clean, dimerized Si0.5Ge0.5(100) with p(2x2) dimer buckling, N atom (in N2, which has no bond to the surface; bonded to N; one of 2 alike) of reacted N2O (split into N2 (with no bond to the surface) and O (on Si)), coverage 0.82 per nm² by r2SCAN ΔSCF on r2SCAN+rVV10 geometries (remark: not checked against measurements; one random arrangement of the alloy; other products may be lower) → initial-state part of the N 1s shift (relative to N bonded to N in gaseous N2O) 0.27 eV
clean Al(111), N atom (bonded to 2 C and Si) of intact adsorbed SiMe2(NMe2)2, coverage 0.91 per nm² by r2SCAN ΔSCF on r2SCAN+rVV10 geometries (remark: not checked against measurements) → initial-state part of the N 1s shift (relative to N bonded to 2 C and Si in gaseous SiMe2(NMe2)2, after adding the adsorbate-free surface's work function) 1.69 eV